Simulation summary

LAK on r²SCAN geometries gives an O vacancy (charge +1; the missing O was bonded to 1 Ga and 3 Zn; nearest metals Ga at 1.9 Å, Zn at 2.1 Å, Zn at 2.8 Å, Zn at 3.1 Å and Ga at 3.3 Å) in amorphous InGaZnO4 cooled from the melt at 3 K/ps (remark: not checked against measurements; a learned potential made the glass; it may ionize in a larger cell; this form is never the stable one in HSE06) a standard deviation of the whole ESR pattern from In, Ga and H hyperfine splittings of 91.7 mT, a standard deviation of the whole ESR pattern from In, Ga and H hyperfine splittings (without the nucleus that adds most) of 7.3 mT and a participation ratio of the spin (as a share of a cell of about 170 atoms) of 0.032.
PBEsol (partly with r²SCAN force constants) + T-matrix and Boltzmann transport gives W on Al's site in wurtzite AlN (P63mc) (charge +1, 2 unpaired electrons, no free-carrier scattering, 1e20 defects/cm³) (remark: the same calculation in r2SCAN missed its lab check on dopants that give free carriers; leaves out scattering by the defect's spin or reorientation) a mean phonon-defect scattering rate from the mass change alone (2 THz) of 9.1 ns⁻¹, a mean phonon-defect scattering rate from the mass change alone (3 THz) of 190 ns⁻¹, a mean phonon-defect scattering rate from the mass change alone (4 THz) of 420 ns⁻¹, a mean phonon-defect scattering rate from the mass change alone (6 THz) of 72 ns⁻¹, a mean phonon-defect scattering rate from the mass change alone (8 THz) of 65 ns⁻¹ and a mean phonon-defect scattering rate from the mass change alone (12 THz) of 72 ns⁻¹.
r²SCAN-D4//ωB97X-D3(BJ) predicts that the gas-phase ion-pair dissociation e⁻ + MoOCl(OH) → MoO(OH)⁺ + Cl⁻ + e⁻ (remark: not checked against measurements) has a thermochemical threshold energy at 0 K of 8.86 eV.
r²SCAN+rVV10 + transition-state theory with a kT/h prefactor predicts that a regular Si-O bond near the interface of SiO2 on Si0.5Ge0.5(001) strained to Si (0.6 Å into the Si0.5Ge0.5 from interface 1, total charge 0, reaction: Si-O + H2 → Si-H + H-O) (remark: one path at one site in one model; not checked against measurements) has a log10 of the zero-point-corrected reverse rate per second (at 125 °C) of 6.3 and a log10 of the zero-point-corrected reverse rate per second (at 400 °C) of 9.2.
harmonic transition-state theory on rev-vdW-DF2 gives bond scission in SiCl2I* yielding SiClI* + Cl* on Si-terminated TiSi(210) (axes chosen so that b < c < a) (remark: this method missed its lab check on barriers) a log10 of the forward rate constant in s⁻¹ (200 °C) of 11.3, a log10 of the forward rate constant in s⁻¹ (300 °C) of 11.6, a log10 of the forward rate constant in s⁻¹ (400 °C) of 11.7 and a log10 of the backward rate constant in s⁻¹ (300 °C, per site at unit coverages) of 9.6.
rev-vdW-DF2 gives NH3* → NH2* + H* on Al/Rh-terminated RhAl(110) (remark: this method missed its lab check) an activation barrier from the adsorbed reactant of 1.14 eV and an energy of the transition state relative to the gas-phase reactant of 0.26 eV.
LAK on r²SCAN geometries gives a Ga atom (bonded to 5 O; 2.84 Å from the defect) at interstitial H (charge +1; as a hydroxyl; nearest metals Ga at 2.3 Å, Ga at 2.3 Å, Ga at 2.8 Å, Ga at 2.8 Å and Ga at 3.2 Å) in amorphous-phase Ga2O3 (remark: such values missed their lab check; a learned potential made the glass) a quadrupole coupling C_Q of ⁷¹Ga of -12.0 MHz.
a collision-limit estimate on ωB97M-V//PBE0-D3(BJ) gives the gas-phase reaction TiCpCl3 → TiCl3 + Cp (remark: not checked against measurements; unsure, as CCSD(T) disagrees) a log10 of an upper bound on the high-pressure rate constant in s⁻¹ (200 °C) of -10.8, a log10 of an upper bound on the high-pressure rate constant in s⁻¹ (300 °C) of -5.3 and a log10 of an upper bound on the high-pressure rate constant in s⁻¹ (400 °C) of -1.5.
ωB97M-V//ωB97X-D3(BJ) predicts that the gas-phase dissociation SnO2 → SnO + O (remark: not checked against measurements) has a bond dissociation energy at 0 K of 2.28 eV.
DFT-r2SCAN predicts that Co migration by the vacancy mechanism in TiN (Fm-3m) (on N's site, paired with a vacancy of N) (remark: this method missed its lab check) has an activation energy of diffusion at a fixed vacancy concentration of 2.64 eV.
r²SCAN+rVV10 with HSE06 band edges predicts that boron on the tungsten site in tungstenite (WS2) (P6_3/mmc) (under the most favourable growth conditions for the dopant, Δμ_B = -0.75 eV and Δμ_W = -2.15 eV relative to the elemental phases) (remark: not checked against measurements) has a formation energy with Fermi level at valence band top (charge +1) of 4.05 eV, a formation energy with Fermi level at valence band top (charge 0) of 4.00 eV, a formation energy with Fermi level at valence band top (charge -1) of 4.45 eV, a formation energy with Fermi level at valence band top (charge -2) of 5.58 eV and a formation energy with Fermi level in mid gap of 3.66 eV.
rev-vdW-DF2 on r²SCAN+rVV10 geometries predicts that the reaction Y-O + H2O → Y-OH + H-O of one molecule with one Y-O bond in vitreous Y2Si2O7 (mean from a sample of 3 typical bonds) (remark: the same calculation in r2SCAN+rVV10 missed its lab check on reaction energies; a learned potential made the glass; the search is unsure in glasses with a metal; many such bonds gave no path; at some sites the attacked bond doesn't fully break) has a reaction energy (from the free gas and the empty glass, negative if favourable) of 0.24 eV.
r²SCAN-D4//PBE0-D3(BJ) predicts that the gas-phase reaction AlMe2(tBu) → AlHMe2 + Me2C=CH2 (remark: not checked against measurements) has a reaction enthalpy at 298 K of 88.5 kJ/mol.
transition-state theory with Eckart tunneling on PBE0-D3(BJ)//ωB97X-D3(BJ) predicts that the gas-phase oxidative addition MoHCp(CO)2 + NH3 → MoH2(NH2)Cp(CO)2 (remark: the same calculation in ωB97M-V missed its lab check on rates; may be far slower at low pressure; the pair may be trapped as a complex) has a log10 of the rate constant in cm³ molecule⁻¹ s⁻¹ (100 °C, high-pressure limit) of -16.8, a log10 of the rate constant in cm³ molecule⁻¹ s⁻¹ (200 °C, high-pressure limit) of -16.1, a log10 of the rate constant in cm³ molecule⁻¹ s⁻¹ (300 °C, high-pressure limit) of -15.7 and a log10 of the rate constant in cm³ molecule⁻¹ s⁻¹ (400 °C, high-pressure limit) of -15.3.
DFT-r2SCAN predicts that Ga on La's site next to a vacancy of La in hexagonal La2O3 (P-3m1) (in the lowest form on its migration path) (remark: a rival form or path lies close; not checked against measurements) has a lowest principal value of the elastic dipole (positive if it expands the crystal) (charge -3, Fermi level at the valence band top) of -5.3 eV, a middle principal value of the elastic dipole (positive if it expands the crystal) (charge -3, Fermi level at the valence band top) of -0.4 eV and a highest principal value of the elastic dipole (positive if it expands the crystal) (charge -3, Fermi level at the valence band top) of 0.3 eV.
transition-state theory on ωB97M-V//r²SCAN+rVV10 predicts that the reaction O-H* + Ru(tmm)(CO)3 → O-Ru(CO)3(tmm·H)* (Ru(tmm)(CO)3 = tricarbonyl(trimethylenemethane)ruthenium) at a full inhibitor layer of aniline (bound by aniline → C6H6N* + H*; 1.4 per nm²) on dehydrated amorphous SiO2 with 1.4 free OH groups per nm² and strained, exposed Si atoms (1.45 nm² periodic slab, gas held at 10 Pa) (remark: not checked against measurements; a higher saddle may lie on the way; an unconfirmed saddle; one patch of a glass that a learned potential made; the slab has a lower form; with estimated vibrations) has a Arrhenius activation energy of the reaction from the adsorbed state (250 °C) of 1.33 eV, a log10 of the rate constant of the reaction from the adsorbed state in s⁻¹ (250 °C) of -0.4, a log10 of the reverse rate constant in s⁻¹ (250 °C) of -0.5 and a log10 of the forward rate per site in s⁻¹, ignoring the reverse reaction (250 °C) of -8.0.
HSE06 on r²SCAN+rVV10 geometries predicts that wurtzite-structure GaN containing 4.17 at.% magnesium and 2.08 at.% niobium relative to total cations (stress-free, one Ga45Mg2NbN48 SQS, homogeneous ferroelectric reversal along the path through the layered-hexagonal nonpolar reference) has a calculated band gap (at the transition state) of 2.70 eV.
DFT-r2SCAN gives Rb3Au7 (Cmmm) (r2SCAN cell and atomic positions, with b > c > a) a ballistic conductance per area (across the (111) plane) of 0.221 ×10¹⁵ S/m².
r²SCAN+rVV10 predicts that Si2H6 adsorbed on fluorinated monoclinic HfO2(-111), with 18.3 F per nm² (coverage 0.76 per nm², intact) (remark: the surface is metastable, as it has a lower form) has a shortest bond from adsorbate H to surface Hf of 2.27 Å, a largest change in Si-H bond length on adsorption of 0.017 Å and a largest change in Si-Si bond length on adsorption of 0.003 Å.
LAK + Boltzmann transport with a constant mean free path gives rock-salt SnAs (Fm-3m) (r2SCAN structure) (remark: the same calculation in r2SCAN missed its lab check) an apparent carrier density from the size of the mean Hall coefficient at 295 K of 2.38 ×10²² cm⁻³ and a Hall mobility at 295 K per nm of mean free path of 2.68 cm²/(V s).
r²SCAN on r²SCAN+rVV10 geometries gives one Cl2 molecule in borophosphosilicate glass (Si28B6P4O75, B:P:Si = 3:2:14) (lowest-energy site in one cell, centered 2.94 Å from the nearest atom of the pristine glass, shortest contact Cl–O 2.81 Å) (remark: not checked against measurements; the glass is a bond-switching model) a solution energy (from the free gas, negative if bound) of -0.08 eV.
ωB97M-V//ωB97X-D3(BJ) predicts that the gas-phase dissociation SiPh(OMe)3 → Si(OMe)3 + Ph (remark: not checked against measurements) has a bond dissociation energy at 0 K of 4.68 eV.
ωB97X-D3(BJ) predicts that gaseous Hf(MeCp)2(OMe)⁺ (singlet, cation of: methoxobis(methylcyclopentadienyl)hafnium) has a zero-point energy of 7.305 eV.
DFT-r2SCAN predicts that C (Fd-3m) (in tension along [111], other stresses relaxed) has a transverse strain (perpendicular to the load and to [1-10], at 1% tensile strain) of 0.0 %, a transverse strain (perpendicular to the load and to [1-10], at 2.5% tensile strain) of -0.1 %, a transverse strain (perpendicular to the load and to [1-10], at 5% tensile strain) of -0.2 %, a transverse strain (perpendicular to the load and to [1-10], at 7.5% tensile strain) of -0.3 %, a transverse strain (perpendicular to the load and to [1-10], at 10% tensile strain) of -0.4 % and a transverse strain (perpendicular to the load and to [1-10], at 12.5% tensile strain) of -0.5 %.